DFT results

ordered AlAs0.5P0.5 (P-4m2) by r²SCAN => electrons per atom (filled shells, Al 3p) 1.7, electrons per atom (filled shells, As 4s) 1.4, band centre from the valence band top (filled shells, As 4s) -10.59 eV, electrons per atom (filled shells, As 4p) 3.9, band centre from the valence band top (filled shells, As 4p) -2.35 eV, electrons per atom (filled shells, P 3p) 4.0
HfZr2NiCu2Al3 (Amm2) by r²SCAN => quadrupole coupling size (Zr) 30.2 MHz, highest NQR line (Zr) 8.52 MHz, field gradient Vzz (Ni) -3.20 ×10²¹ V/m², field gradient's asymmetry (Ni) 0.07, quadrupole coupling size (Ni) 12.5 MHz, highest NQR line (Ni) 6.27 MHz
Co2Ni2Pt (C2/m) by r²SCAN => states at the Fermi level 0.95 per eV per atom
La2Ir2Sn (Immm) by r²SCAN => energy of formation -0.81 eV/atom
La3Pd5Si (Imma) by r²SCAN => field gradient Vzz (Si) 0.41 ×10²¹ V/m², field gradient's asymmetry (Si) 0.06
Y3Sc2S7 (C2/m) by r²SCAN => reflectance (450 nm) 23 %, reflectance (550 nm) 19 %, reflectance (633 nm) 15 %, reflectance (650 nm) 14 %
ordered HfIn0.5Al0.5 (P4/mmm) by r²SCAN => mean Bader basin volume (Hf) 18.3 Å³, mean Bader basin volume (In) 24.3 Å³, mean Bader basin volume (Al) 18.9 Å³
As16Te3 (R-3m) by r²SCAN+rVV10 => states at the Fermi level per eV per atom of its element (As 4s) 0.016, states at the Fermi level per eV per atom of its element (As 4p) 0.077, states at the Fermi level per eV per atom of its element (Te 5s) 0.007, states at the Fermi level per eV per atom of its element (Te 5p) 0.063
Hg3Tl2S2 (Cmmm) by r²SCAN+rVV10 => distance to the next valence band 0.97 eV
LaYNi2P2 (P-3m1) by r²SCAN => resistivity times mean free path along worst axis 50.1 ×10⁻¹⁶ Ω m²
CaGaO(BO3) (Ccc2) by r²SCAN shifted to the HSE06 gap => refractive index at 589 nm (along a) 1.63, refractive index at 589 nm (along b) 1.63, refractive index at 589 nm (along c) 1.66
ScZr2P2 (P4/mbm) by r²SCAN => mean Bader basin volume (Sc) 12.2 Å³, mean Bader basin volume (Zr) 16.3 Å³, mean Bader basin volume (P) 22.4 Å³